{"formula": "tungsten(VI) dichloride dioxide", "case": "S substitutional on Cl in a sheet, doped with 12.5% sulfur", "xc": "hybrid DFT (HSE06)", "remark": "doubtful", "ionization energy [eV]": 7.8}
{"formula": "chalcopyrite In0.5Ga0.5As", "case": "Ge substitutional on Ga, doped with 10% germanium", "xc": "rev-vdW-DF2", "calculated gap between filled and empty levels [eV]": 0.000}
{"formula": "Sc4Os7Ge6", "sg": "Im-3m", "case": "Mg substituting for Sc, 1 in 8", "xc": "DFT (r2SCAN)", "lattice constant a [Å]": 8.132, "mean distance from the doped site to its 12 nearest neighbours [Å]": 2.849, "change in volume per atom [%]": -0.196}
{"formula": "monoclinic InGa2P2Sb", "sg": "Cm", "case": "neutral Ga vacancy (next to 2 P and 2 Sb), 36-atom supercell", "xc": "hybrid DFT (HSE06)", "calculated widest gap near the Fermi level [eV]": 0.427, "calculated gap between filled and empty levels [eV]": 0.000}
{"formula": "orthorhombic Ti6WIr5", "sg": "Cmmm", "case": "neutral Ir vacancy (site 3 of 3), 36-atom supercell", "xc": "r2SCAN+SOC", "density of states within about 0.4 eV of the Fermi level [states/eV per atom]": 0.690}
{"formula": "tetragonal Fe2PtNi(1 0 0)", "sg": "I-4m2", "case": "slab thickness = 7.3 Å", "xc": "hybrid DFT (HSE06)", "work function [eV]": 4.3}
{"formula": "Al7As4Sb3", "sg": "Imm2", "case": "neutral Al-on-As antisite (site 2 of 2), 28-atom cell, from the pure elements", "xc": "LAK", "remark": "doubtful: it includes the strain energy of another functional's geometry", "defect formation energy [eV]": 3.8}
{"formula": "trigonal ordered In0.25Ga0.75As", "sg": "P3m1", "case": "neutral In-on-As antisite (site 2 of 4), relative to the pure elements, supercell of 32 atoms", "xc": "DFT (LDA)", "remark": "doubtful", "defect formation energy [eV]": 1.6}
{"formula": "rhombohedral Cd4Hg3S6Se", "sg": "R3m", "case": "neutral Se-on-S antisite (site 1 of 6), relative to the pure elements, supercell of 42 atoms", "xc": "DFT (r2SCAN)", "defect formation energy [eV]": 0.1}
{"formula": "rhombohedral Fe3Co4", "sg": "R-3m", "case": "Mn substitutional on Co (site 2 of 2), substitution level 1/16", "xc": "DFT (r2SCAN)", "lattice constant a [Å]": 4.011, "lattice constant c [Å]": 17.20, "mean distance from the doped site to its 14 nearest neighbours [Å]": 2.636, "change in volume per atom [%]": 0.718}
{"formula": "orthorhombic NaSrTa2O6", "sg": "Cmmm", "case": "neutral native O interstitial, 30-atom supercell", "xc": "hybrid DFT (HSE06)", "density of states within about 0.4 eV of the Fermi level [states/eV per atom]": 0.087}
{"formula": "rhombohedral Zr2AlN", "sg": "R-3m", "xc": "optPBE-vdW", "density of states within about 0.2 eV of the Fermi level [states/eV per atom]": 0.382, "mean Fermi velocity [10⁵ m/s]": 4.433}
{"formula": "rhombohedral ordered Sn0.0625Ge0.5625Si0.375", "sg": "R3m", "case": "neutral Ge vacancy (site 8 of 9), relative to the pure elements, supercell of 48 atoms", "xc": "DFT (PBEsol)", "remark": "doubtful", "defect formation energy [eV]": 2.2}
{"formula": "BaSi2", "sg": "P4332", "case": "Ni substituting for Si, 1 in 16", "xc": "DFT (r2SCAN)", "substitution energy [eV]": 0.0}
{"formula": "trigonal Ca2Pd6Sn(0001)", "sg": "P-3m1", "case": "slab thickness = 11.9 Å", "xc": "r2SCAN+D3(BJ)+SOC", "density of states within about 0.2 eV of the Fermi level [states/eV per atom]": 0.262}
{"formula": "orthorhombic CsCNSe(0 1 0)", "sg": "Pnma", "case": "slab thickness = 15.9 Å", "xc": "HSE12", "remark": "doubtful: it includes the strain energy of another functional's geometry", "surface energy [J/m2]": 0.1}
{"formula": "Ca2PdAu", "sg": "P21/m", "case": "(010) surface, 6.7 Å film", "xc": "SevenNet-0 (machine-learned potential)", "surface energy [J/m2]": 0.6}
{"formula": "Sr8Ca", "sg": "I4/mmm", "case": "(110) surface, 17.6 Å film", "xc": "DFT (r2SCAN)", "density of states within about 0.2 eV of the Fermi level [states/eV per atom]": 1.256}
{"formula": "perovskite YRuO3", "xc": "DFT (r2SCAN)", "volume [Å³/atom]": 11}
{"formula": "RuCoNi2", "sg": "P-6m2", "case": "(11-20) surface, 6.4 Å film", "xc": "BEEF-vdW", "density of states within about 0.2 eV of the Fermi level [states/eV per atom]": 1.451, "spin polarisation near the Fermi level [%]": -45.60, "largest spin moment on one atom [μB]": 1.891}
{"formula": "orthorhombic TaCo(1 1 0)", "sg": "Cmcm", "case": "slab thickness = 12.7 Å", "xc": "WC", "remark": "doubtful: it includes the strain energy of another functional's geometry", "surface energy [J/m2]": 3.1}
{"formula": "monoclinic Fe3Pt2Ni(1 0 0)", "sg": "C2/m", "case": "slab thickness = 6.4 Å", "xc": "LDA+SOC", "remark": "doubtful: it includes the strain energy of another functional's geometry", "surface energy [J/m2]": 1.9}
{"formula": "YScInAl", "sg": "F-43m", "xc": "DFT (PBEsol)", "lowest optical phonon at the zone centre (negative if imaginary) [cm⁻¹]": 153.6}
{"formula": "hexagonal bismuth telluride chloride", "sg": "P63mc", "case": "two-dimensional structure, 3 layers thick", "xc": "rev-vdW-DF2", "remark": "doubtful: the gap is so narrow that the bands may be inverted", "mean electron mass [m_e]": 0.21}